Calculated properties

At the DD-PBE0 on HSE06 geometries level, the complex formed by a C-on-O substitution and an Al-on-Zr substitution in monoclinic zirconia (charge +2, spin 1/2, on the O site with 3 Zr at a mean 2.09 Å, about C1 symmetry, nucleus: Zr with 7 O at 2.08 to 2.30 Å, 3.21 Å from the atom with the most spin) (remark: the isotropic part is numerically unsure by about 3 MHz; the isotropic part lacks core polarization) shows an isotropic component of the ⁹¹Zr hyperfine tensor of -22.6 MHz. According to r²SCAN+rVV10, Si_Se defect in a free-standing 1T-SnSe₂ monolayer (remark: the same atoms are lower as another defect; such values missed their lab check) has a (2+/+) double donor level above the valence band of 0.23 eV, a (2+/+) double donor level below the conduction band of 0.87 eV and a vacuum-referenced (+2/+1) charge transition level of -6.11 eV. According to r²SCAN, InAs (indium arsenide) [F-43m] (under a constant hydrostatic pressure of 4 GPa, in tension along [111], other stresses relaxed, stress and strain counted from the hydrostatic state) has a strain enthalpy at 25% tensile strain of 408.4 meV per atom. At the HSE level, the complex formed by a missing In atom and an O-on-P substitution in zinc-blende indium phosphide (charge -1, spin 1/2, about Cs symmetry, nucleus: O with 3 In at 2.18 Å, part of the defect, 4.82 Å from the atom with the most spin) shows a ¹⁷O A-tensor eigenvalue of smallest magnitude of -0.04 MHz, a ¹⁷O A-tensor eigenvalue of intermediate magnitude of 0.33 MHz, a largest-magnitude principal value of the ¹⁷O hyperfine tensor of 0.38 MHz and an A_iso^core(¹⁷O) of 0.08 MHz. According to r²SCAN, a Zn atom (bonded to 4 O; 3.86 Å from the defect) at an O vacancy holding two H (charge 0; as two H on metals; the missing O was bonded to 3 Ga; nearest metals Ga at 1.9 Å, Ga at 2.1 Å, Ga at 2.6 Å, Ga at 3.0 Å and Ga at 3.4 Å) in amorphous Ga-Zn oxide (Ga:Zn = 5:1) (remark: such values missed their lab check; a learned potential made the glass; the sign means little, as η is near 1) has a ⁶⁷Zn quadrupole coupling C_Q (eQV_zz/h) of -20.6 MHz and an asymmetry ηQ of the quadrupole coupling tensor of 0.94. At the PBEsol ΔSCF on r²SCAN geometries level, Zr on Hf's site next to interstitial F in monoclinic HfO2 [P21/c] (charge -1, atom: Zr with 7 O at 2.07 to 2.36 Å and 1 F at 2.43 Å, part of the defect) (remark: such values missed their lab check, which had only other elements) shows a Zr 3d BE shift referenced to the zirconium-on-hafnium defect with charge 0 of 0.05 eV. At the PBEsol on rescaled r²SCAN geometries level, a free-standing 0.63 nm diameter [100] nanowire of Ru2Al3 [I4/mmm] (7 atoms per repeat, as Al4Ru3) (remark: not checked against measurements) shows an energy per atom relative to the bulk crystal at 0 K (excess atoms referenced to Ru metal) of 1.461 eV atom⁻¹ and an excess energy normalised by nominal surface area (T = 0 K, extra atoms referred to ruthenium metal) of 2.72 J/m^2. At the detailed balance with unit sticking on optB88-vdW//rev-vdW-DF2 level, MeCpH* on Rh(100) (MeCpH: 1-methylcyclopentadiene) (remark: the same calculation in rev-vdW-DF2 missed its lab check on binding energies) shows a log10 of the thermal desorption rate constant k_des in s⁻¹ at 200 °C of -8.7, a log10 of the thermal desorption rate constant k_des in s⁻¹ at 300 °C of -4.0 and a log10 of the thermal desorption rate constant k_des in s⁻¹ at 400 °C of -0.7. At the PBEsol ΔSCF on r²SCAN+rVV10 geometries level, a surface Ga atom (bonded to 3 N, and to O of the adsorbate; level with the adsorbate-free surface's top heavy atom) beside intact adsorbed CoCp(CO)2 on pristine GaN(10-10) (coverage 1.01 per nm²) (remark: its lab check passed, but had no case like this; its calibration, in a metal, may not carry over) shows a binding energy Eb of the gallium 2p3/2 level with respect to the vacuum level of the surface without adsorbates (calibrated to one measured line) of 1121.95 eV. At the rev-vdW-DF2 level, the band of the O-H stretch of OH bonded to Mo (one mode per cell) at the reacting site after the step O-MoCl4* + H2O → O-MoCl3(OH)* + HCl (earlier: MoCl5 binds at O-H and loses Cl as HCl) on hydroxylated α-Al₂O₃(0001) with a bridging OH density of 15.3 nm⁻² (1.4 nm² cell) (remark: not checked against measurements; the product may have lower forms) shows an integrated IR absorption intensity per cell, polarised along the surface normal of 0.2 km/mol. At the rev-vdW-DF2 level, RuF5 adsorbed on Ru/Si-terminated CsCl-type RuSi(110) precovered with 16.5 Ru per nm² (0.97 nm² cell) (remark: the program warned about an electronic state; it may split as it lands) shows a d_min(Ru_ads-Ru_surf) of 2.60 Å, a minimum bond length from adsorbed-species fluorine to surface ruthenium of 2.04 Å and a length of the longest Ru-F bond within the adsorbed species of 2.07 Å. According to RPBE//r²SCAN+rVV10, the reaction Si2H6(g) → SiH3* + SiH3* (dissociative adsorption; SiH3 goes to the Ge atom and SiH3 to the Ga atom) at the two atoms of one dimer (bare Ge and bare Ga) on otherwise H-saturated Ge(001)(2×1) (2.56 nm² cell) (remark: not checked against measurements) has an E_ads of the unreacted molecule (negative = bound) of 0.16 eV and a product energy referenced to the separated reactants of -0.67 eV. According to r²SCAN, Hf diffusing by the vacancy mechanism in NiSi₂ (nickel disilicide) [Fm-3m] (on Ni's site, paired with a vacancy of Ni) (remark: in the lowest pair an atom of Si has filled the Ni vacancy and left its own site empty) has a Bader charge of Hf in the lowest-energy configuration of 1.46 e, a magnetic moment of the hafnium atom in the minimum-energy configuration of 0 μB, a relaxation volume Ω_rel of the lowest-energy state of 9.2 Å^3, a shortest Hf-Si distance in the lowest-energy state of 2.53 Å and a shortest Hf-Ni distance in the lowest-energy state of 2.94 Å. At the r²SCAN level, a Ni-on-Ce substitution in ceria (CeO₂) (remark: this charge state isn't settled) shows a Q_Bader(Ni), q = +6 of 1.50 e, a Q_Bader(Ni), q = +5 of 1.51 e, a Q_Bader(Ni), q = +3 of 1.42 e, a Q_Bader(Ni), q = +1 of 1.41 e, a Q_Bader(Ni), q = -1 of 1.36 e and a Q_Bader(Ni), q = -2 of 1.09 e. At the rev-vdW-DF2 level, the reaction Co(tmeda)(C2H4)* → Co(C2H4)* + tmeda* on Co(0001) (tmeda: tetramethylethylenediamine) (remark: this method puts whole depositions too far uphill) shows a ΔrE for separately adsorbed species of 0.21 eV. According to r²SCAN, PtAl₂ (platinum dialuminide) [Fm-3m] (fluorite-type structure, under a constant hydrostatic pressure of 4 GPa, in tension along [100], other stresses relaxed, stress and strain counted from the hydrostatic state) (remark: past the first instability in r2SCAN) has a lateral strain in the [010] direction at 10% elongation of -3.8 %, a lateral strain in the [010] direction at 12.5% elongation of -4.8 %, a lateral strain in the [010] direction at 15% elongation of -5.6 %, a lateral strain in the [010] direction at 17.5% elongation of -6.5 %, a lateral strain in the [010] direction at 20% elongation of -7.3 % and a lateral strain in the [010] direction at 22.5% elongation of -8.0 %. At the harmonic transition-state theory on optB88-vdW//rev-vdW-DF2 level, Co(CH₂CHCH₂)(CO)₃* → Co(CH₂CHCH₂)(CO)₂* + CO* on H-precovered, Si-terminated CoSi₂(111) (8.1 H/nm²) (1.49 nm² cell) (remark: the same calculation in rev-vdW-DF2 missed its lab check on clean surfaces' barriers; the layer has a lower arrangement that the search missed; may be too fast, as any rise to the separated fragments isn't counted) shows a 200 °C forward rate constant, log10(k/s⁻¹) of 10.7, a 300 °C forward rate constant, log10(k/s⁻¹) of 11.1 and a 400 °C forward rate constant, log10(k/s⁻¹) of 11.4. At the r²SCAN on HSE06 geometries level, Ru on C's site in C [Fd-3m] (charge -1, spin 1/2, about C3v symmetry, nucleus: C with 3 C at 1.49 to 1.51 Å and 1 Ru at 1.83 Å, 1.83 Å from the atom with the most spin, mean of 3 alike) shows a spin-up minus spin-down electron count in the atom's Voronoi cell of 0.027 electrons. At the rev-vdW-DF2 level, the surface reaction N₂H₄* → NH₂NH* + H* over Ru(0001) at a Me-amd coverage of 3.1 per nm² (1.59 nm² cell, Me-amd: N,N'-dimethylacetamidinate) (remark: this method missed its lab check on clean surfaces' barriers) shows a transition-state energy relative to the adsorbed reactant of 0.77 eV and an Ea of the reverse step, with the products adsorbed apart as the reference of 1.62 eV. According to harmonic transition-state theory on RPBE//rev-vdW-DF2, *AlHF₂ → *AlHF + *F on the Al/Ru-terminated RuAl(110) facet has a 200 °C forward rate constant, log10(k/s⁻¹) of 7.8, a 300 °C forward rate constant, log10(k/s⁻¹) of 8.7, a 400 °C forward rate constant, log10(k/s⁻¹) of 9.4, a log10 of the reverse rate coefficient in s⁻¹ per surface site at 300 °C, for unit coverages of the reacting species of 12.9 and a log10 γ at 300 °C, γ = reaction probability per gas-surface collision of 0.0. At the r²SCAN level, a Zn atom (bonded to 4 O and 1 H; to 4 O without the defect; 1.81 Å from the defect) at an O vacancy holding two H (charge 0; as two H on metals; the missing O was bonded to 1 In and 3 Zn; nearest metals In at 2.0 Å, Zn at 2.1 Å, Zn at 2.1 Å, Zn at 2.3 Å and In at 3.3 Å) in amorphous In-Zn oxide (In:Zn = 1:3) (remark: such values missed their lab check; a learned potential made the glass) shows a ⁶⁷Zn quadrupole coupling C_Q (eQV_zz/h) of 30.3 MHz and an asymmetry ηQ of the quadrupole coupling tensor of 0.58. At the LAK on r²SCAN geometries level, a Ga atom (bonded to 4 O; 3.12 Å from the defect) at an O vacancy holding one H (charge -1; as H on metal; the missing O was bonded to 1 In and 3 Ga; nearest metals Ga at 1.8 Å, Ga at 2.0 Å, In at 2.5 Å, Ga at 2.5 Å and Ga at 3.1 Å) in a-In–Ga–Zn–O with cation ratio In:Ga:Zn = 1:4:1 (remark: such values missed their lab check; a learned potential made the glass; metals trap two of the electrons, and in HSE06 such forms are almost never as stable as charge +1) shows a ⁷¹Ga quadrupole coupling constant (C_Q) of 15.9 MHz. According to binary-encounter-Bethe (BEB) theory on G0W0 levels//ωB97X-D3(BJ), gaseous CoCl2(NH3) (name: amminedichlorocobalt) (remark: not checked against measurements) has a total cross section for ionization by electron impact at 70 eV of 13.1 Å², a total cross section for ionization by electron impact at 100 eV of 13.0 Å², a total cross section for ionization by electron impact at 200 eV of 10.8 Å², a total cross section for ionization by electron impact at 500 eV of 6.71 Å² and a total cross section for ionization by electron impact at 1000 eV of 4.18 Å². According to ωB97M-V/C-PCM//B3LYP-D4, the aqueous cleavage of the Si-O bond of Si(OH)3-OSi(CH3)3 (a cluster model of a silylated oxide or low-k film) by HF2⁻ (3 further explicit waters, etchant at 1 mol/L, associative path) (remark: this method missed its lab check; the change with temperature is unreliable) has a log10 of the per-bond transition state theory rate in s⁻¹ at 80 °C in 1 M etchant of -2.1. At the r²SCAN level, the 60 Zn atoms in a-InZnO (In:Zn = 1:5) (defect-free, quenched sample 6) (remark: not checked against measurements; a learned potential made the glass) shows an initial-state Zn 1s core-electron binding energy (CEBE) relative to the mean of all Zn atoms, averaged across the 5 with bonds to 3 O of 0.65 eV, an initial-state Zn 1s core-electron binding energy (CEBE) relative to the mean of all Zn atoms, averaged across the 50 with bonds to 4 O of -0.05 eV and an initial-state Zn 1s core-electron binding energy (CEBE) relative to the mean of all Zn atoms, averaged across the 5 with bonds to 5 O of -0.19 eV. At the RPBE-D3//r²SCAN+rVV10 level, SiH₂Cl₂ adsorbed at the bare (110) facet of GaSb (coverage 0.63 per nm², reacted: split into SiH2Cl (on Sb) and Cl (on Ga), 1 Si-Cl bond opened) (remark: the same calculation in r2SCAN+rVV10 missed its lab check; other products may be lower) shows an energy of reactive adsorption from the gas phase, negative for exothermic adsorption of -0.83 eV. According to PBEsol ΔSCF on r²SCAN+rVV10 geometries, a C atom (bonded to 2 F and 2 C; C-F 1.33 Å, C-C 1.57 to 1.58 Å; one of 3 alike) of intact adsorbed octafluorocyclobutane on bare β-Si3N4(0001) (coverage 0.67 per nm²) (remark: its lab check passed, but had no case like this; the surface is metastable, as it has a lower form; at best metastable, as a reacted form is lower; less sure, as electrons probably drifted into a level that the hole pulls down) has a binding energy Eb of the carbon 1s level with respect to the vacuum level of the surface without adsorbates (calibrated to one measured line) of 296.70 eV. According to r²SCAN on r²SCAN+rVV10 geometries, a Ti atom (in C6H18N3Ti; bonded to 3 N, and to Si of the surface) of the adsorbed product of the step Ti(NMe2)4 → Ti(NMe2)3* + NMe2* on pristine p(2×2)-reconstructed Si(100) with buckled dimers (coverage 0.85 per nm²) (remark: the product may have lower forms; less sure, as electrons probably drifted into a level that the hole pulls down) has a final-state Bader charge of Ti, including the core-hole charge of 1.43 e and a Bader electrons gained by the adsorbate upon core-hole creation (overestimates the charge transfer) of 0.71. According to RPBE//rev-vdW-DF2, SiH₂I₂* on Co/Si-terminated CoSi(100) precovered with 8.5 Cl*/nm² (1.17 nm² cell) (remark: the same calculation in rev-vdW-DF2 missed its lab check on clean surfaces; the surface itself rearranges; it may split as it lands) has an adsorption energy (negative values indicate binding) of 0.21 eV. According to r²SCAN, an In atom (bonded to 5 O at 2.04 to 2.30 Å) in a-In–Ga–Zn–O with cation ratio In:Ga:Zn = 2:1:2 (defect-free, quenched sample 5) (remark: such values missed their lab check, which had only other elements; a learned potential made the glass; the sign means little, as η is near 1) has a ¹¹⁵In C_Q of -246 MHz and an asymmetry ηQ of the quadrupole coupling tensor of 0.93. According to optB88-vdW//rev-vdW-DF2, cleavage of N₂H₄* to 2 NH₂* on Ir(111) at 1.2 EtCp nm⁻² precoverage (1.61 nm² cell) (remark: not checked against measurements) has a ΔrE for separately adsorbed species of -1.04 eV. At the r²SCAN ΔSCF level, a Zn atom (neighbours O at 1.93, 1.94 and 2.13 Å; H at 1.68 Å; nearest metal Ga at 2.98 Å; 1.68 Å from the defect) at an O vacancy holding one H (charge +1; as H on metal; the missing O was bonded to 2 In, 1 Ga and 1 Zn; nearest metals In at 2.0 Å, Zn at 2.1 Å, In at 2.4 Å, Ga at 3.0 Å and Ga at 3.3 Å) in a-In–Ga–Zn–O with cation ratio In:Ga:Zn = 1:3:2 (remark: not checked against measurements; a learned potential made the glass; without the cell's charged background, about 0.2 eV higher per unit of positive charge) shows a Zn 2p chemical shift in binding energy, referenced to the average of all Zn sites in the defect-free film of 0.37 eV.